According to scalar-relativistic r2SCAN, a pair of neutral C and Pb atoms in vacuum (lowest-lying state found, rV(r)/(Z_1Z_2) in atomic units) (remark: not checked against measurements; lacks spin-orbit coupling, which matters here) has a screening function φ(0.8 Å) of 0.0179, a screening function φ(0.9 Å) of 0.0124, a screening function φ(1 Å) of 0.00855, a screening function φ(1.1 Å) of 0.00583, a screening function φ(1.2 Å) of 0.00386 and a screening function φ(1.3 Å) of 0.00243.

At the ωB97M-V/SMD//B3LYP-D4 with no outer waters level, the aqueous conversion of [Fe(C6H6O7)(H2O)4]⁺ (octahedral, sextet, ligand bound by 1 alcohol O and 1 carboxyl O, protonated at carboxyl O ×2) to [Fe(C6H7O7)(OH)(H2O)4]⁺ (octahedral, sextet, ligand bound by 1 carboxyl O, protonated at alcohol O and carboxyl O ×2) (balanced by liquid water; ligand, in any protonation state: citrate) (remark: not checked against measurements) shows a ΔG°(25 °C) of 20.3 kJ mol⁻¹.

At the DFT (r2SCAN) level, a +2 charged peroxide defect (self-trapped holes) in amorphous InGaZnO4 with a low density of 4.75 g cm⁻³ (in a few-Å radius around an O site at the VB edge, original nearest neighbors Zn 1.91 Å, Zn 1.98 Å, In 2.06 Å) (remark: a learned potential made the glass; not checked against measurements, and a related check on crystals missed; one site in one model; the holes would rather be in the valence band) shows a (0/2+) charge transition level below the CBM of 1.81 eV and a (0/2+) charge transition level above the VBM of -0.21 eV.

According to r2SCAN+rVV10, an unsupported (100) slab of rutile TiO2 (space group P42/mnm) containing 6 cation layers ((2×2) cell, 3 HCl(ads)/54 Å² on each side) (remark: not checked against measurements; sensitive to the arrangement of H; the k-mesh can miss a band edge) has an electron affinity χ referenced to the bulk CBM on the side with the higher vacuum level of 5.94 eV and an electron affinity E_vac − E_C (bulk E_C, lower of the two faces' vacuum levels) of 5.87 eV.

At the rev-vdW-DF2 level, the MoO(OH) + H → MoO + H2O reaction with all species adsorbed on Mo(110) (remark: this method puts whole depositions too far uphill) shows a ΔE_r (each adsorbed species calculated separately) of 1.61 eV.

At the PBEsol (partly with r2SCAN force constants) + T-matrix level, the As_N defect in β-Si3N4 in P63/m (N Wyckoff position 6h, defect charge +2, As displaced on relaxation, similar to a close interstitial-vacancy pair) (remark: not checked against measurements; the defect's scattering is probably a little low; a weak resonance can come from the cell's size; this method makes the pure crystal's conductivity far too high) shows a phonon frequency at the scattering resonance of 2.7 THz.

According to ωB97M-V//r2SCAN+rVV10, the reaction O-H* + HfCl4 → O-HfCl3* + HCl at a full inhibitor layer of butanethiol (bound by BuSH + OH* → C4H9S* + H2O; 3.0 per nm²), less one molecule per cell, on hydroxylated monoclinic ZrO2(-111), with 4.5 bridging OH per nm² (1.33 nm² cell) (remark: not checked against measurements; from a constrained structure, not a true saddle; the products lie above the transition state) has a saddle-point energy relative to the isolated reactants of -2.06 eV and an inhibitor-induced shift in transition-state energy (inhibited minus uninhibited surface, each at its best site) of 0.35 eV.

According to DFT (PBEsol), the band of the rock of PH2 bonded to Si (one mode per cell) at the reacting site after the step PH3(g) → PH2* + H* (at the two atoms of one dimer (bare Si and bare C)) on (2×1) reconstruction of clean Si(001) (slab model with a cell area of 2.4 nm²) (remark: not checked against measurements; the product may have lower forms) has an infrared band strength per cell for out-of-plane polarisation of 0.2 km/mol.

At the DFT (r2SCAN) level, the intrinsic stacking fault (ISF) on (111) in ZnTe in F-43m (free-hole density of 2×10²⁰ /cm³) shows an excess volume per unit fault area, ΔV/A of 0.042 Å.

At the LAK on r2SCAN geometries level, ZnO (P63mc) with Mo on 2.08% of the Zn sites (8.8×10²⁰ cm⁻³) (periodic array of neutral dopants, at the undoped r2SCAN lattice, no spin-orbit coupling) (remark: the same calculation in HSE06 missed its lab check) shows a rigid-band optical mass m*_opt along c of the undoped crystal at matched electron density of 0.508 m₀ and an optical effective mass for E ⊥ c (pure host, rigid bands, equal electron count) of 0.526 m₀.

At the ωB97X-D3(BJ) level, gaseous ZnFBr⁺ (doublet, cation of: bromofluorozinc) shows a zero point energy (ZPE) of 0.071 eV.

At the RPBE//rev-vdW-DF2 level, OH/Ir(211) (periodic surface cell of 1.09 square nanometres) shows an E_f per adsorbate at 0.9 nm⁻² (average, referenced to H2O(g) and H2(g)) of -0.29 eV, an E_f per adsorbate at 3.7 nm⁻² (average, referenced to H2O(g) and H2(g)) of -0.13 eV, an E_f per adsorbate at 5.5 nm⁻² (average, referenced to H2O(g) and H2(g)) of -0.08 eV, an E_f per adsorbate at 12.8 nm⁻² (average, referenced to H2O(g) and H2(g)) of 0.28 eV, an E_f per adsorbate at 14.6 nm⁻² (average, referenced to H2O(g) and H2(g)) of 0.42 eV and an E_f per adsorbate at 16.4 nm⁻² (average, referenced to H2O(g) and H2(g)) of 0.54 eV.

According to r2SCAN+rVV10//rev-vdW-DF2, TaCl5 adsorbed on Si-terminated TaSi2(10-12) (remark: the same calculation in rev-vdW-DF2 missed its lab check) has an E_ad (negative = bound) of -1.86 eV and a formation energy referenced to solid Ta and gas-phase HCl and H2 of -6.02 eV.

At the harmonic transition-state theory on r2SCAN+rVV10//rev-vdW-DF2 level, the reaction CH3N(C)CH3* + O* → CH3N(C)CH2* + OH* on W(110) (remark: the same calculation in rev-vdW-DF2 missed its lab check on barriers) shows a 200 °C forward rate constant per site at unit coverages, log10(k/s⁻¹) of -1.9, a 300 °C forward rate constant per site at unit coverages, log10(k/s⁻¹) of 0.6, a 400 °C forward rate constant per site at unit coverages, log10(k/s⁻¹) of 2.3 and a 300 °C reverse rate constant per site at unit coverages, log10(k/s⁻¹) of 9.1.

According to harmonic transition-state theory on rev-vdW-DF2, *CH3NH → *CH3N + *H on the Al/Ni-terminated NiAl(110) facet (remark: this method missed its lab check on barriers) has a log10(k_1/s⁻¹), forward step, T = 200 °C of 6.6, a log10(k_1/s⁻¹), forward step, T = 300 °C of 7.8, a log10(k_1/s⁻¹), forward step, T = 400 °C of 8.7 and a 300 °C reverse rate constant per site at unit coverages, log10(k/s⁻¹) of 4.3.

At the DFT (r2SCAN) level, the Ca_i defect in Al2Ca in Fd-3m (with one Al atom displaced off-site) shows a relaxation volume in a 192-site supercell of 52.2 Å3 and a separation between the defect atom and its nearest Al neighbour of 2.99 Å.

At the HSE06 on r2SCAN geometries level, an O atom (bonded to 3 In and 1 Zn; 2.61 Å from the defect) at an O vacancy holding one H (charge -1; as H on metal; the missing O was bonded to 3 In and 1 Ga; nearest metals Ga at 1.6 Å, In at 2.2 Å, In at 2.4 Å, In at 2.5 Å and Ga at 3.4 Å) in amorphous In-Ga-Zn oxide (In:Ga:Zn = 2:1:2) (remark: such values missed their lab check; a learned potential made the glass; the structure isn't a minimum in HSE06; it may ionize in a larger cell; metals trap two of the electrons, and in HSE06 such forms are almost never as stable as charge +1) shows a NQCC C_Q for ¹⁷O of -1.57 MHz.

At the DFT (PBEsol) level, hexagonal close-packed Ti (remark: not checked against measurements; the lattice has imaginary phonons at 295 K in one or more functionals) shows a total Fermi surface area, summed over both spins of 27.3 Å⁻², a ⟨v_F⟩ of 3.58 ×10⁵ m/s and a N(E_F) of 0.909 states/(eV atom).

According to HSE06 on r2SCAN geometries, an O atom (neighbours Zn at 1.92 Å (which has 4 O), Zn at 1.93 Å (4 O), Zn at 1.94 Å (3 O), Zn at 2.11 Å (5 O); 5.51 Å from the defect) at an O vacancy (charge +1; the missing O was bonded to 3 In and 1 Zn; nearest metals In at 2.3 Å, In at 2.4 Å, Zn at 2.5 Å, In at 2.8 Å and Ga at 3.0 Å) in amorphous In-Ga-Zn-O (In:Ga:Zn = 2:1:3) (remark: not checked against measurements; a learned potential made the glass; this form is never the stable one in HSE06) has an A_iso(¹⁷O) of -35.7 MHz, a ¹⁷O hyperfine tensor eigenvalue closest to zero of -25.5 MHz, a ¹⁷O HFC tensor principal value of intermediate magnitude of -25.7 MHz and a ¹⁷O hyperfine tensor eigenvalue of greatest magnitude of -56.0 MHz.

At the hybrid DFT (HSE06) level, wurtzite Ga0.75Sc0.25N with La on 8.33% of the cation sites (stress-free, one quasi-random Ga32Sc12La4N48 cell) (remark: not checked against measurements) shows a unit-cell parameter a of 3.346 Å and a c of 5.258 Å.

According to transition-state theory on rev-vdW-DF2//r2SCAN+rVV10, the reaction [C4H10O3P]* + Ru(PhEt)(Et-chd) → [C4H10O3P]Ru(PhEt)* + Et-chd (Ru(PhEt)(Et-chd) = (1-ethyl-1,4-cyclohexadiene)(ethylbenzene)ruthenium) at a full inhibitor layer of butylphosphonic acid (bound by BuPO3H2 → PC4H10O3* + ½ H2; 5.6 per nm²), less one molecule per cell, on bare TiN(100) (1.78 nm² cell, gas at 10 Pa) (remark: not checked against measurements; from a constrained structure, not a true saddle; with estimated vibrations) has a log10 of the fraction of impinging molecules that react at 250 °C of -59.4.

At the PBEsol + Kubo-Greenwood level, anti-site disordering in RuAl in Pm-3m (long-range order parameter S = 0.51, with 1 fully ordered and 0 fully disordered, static lattice, directionally averaged) (remark: not checked against measurements; run without spin, though such a defect may be magnetic) shows a ρ_res of 225 μΩ cm.

According to binary-encounter-Bethe (BEB) theory on Hartree-Fock orbitals with an ωB97M-V threshold, gaseous GaBr3(PMe3) (name: tribromo(trimethylphosphine)gallium) (remark: not checked against measurements) has a maximum total electron-impact ionization cross section of 25.9 Å² and an electron energy at which the ionization cross section peaks of 67 eV.

At the DFT (r2SCAN) level, a Zn atom (bonded to 3 O and 1 H; to 4 O without the defect; 1.75 Å from the defect) at an O vacancy holding two H (charge +2; as one H on metal and a hydroxyl; the missing O was bonded to 1 Ga and 2 Zn; nearest metals Ga at 1.8 Å, Zn at 1.9 Å, Zn at 2.9 Å, Ga at 3.3 Å and Zn at 3.4 Å) in amorphous In-Ga-Zn-O (In:Ga:Zn = 1:1:4) (remark: such values missed their lab check; a learned potential made the glass) shows a ⁶⁷Zn quadrupolar coupling constant C_Q of -15.7 MHz and an EFG asymmetry parameter η of 0.36.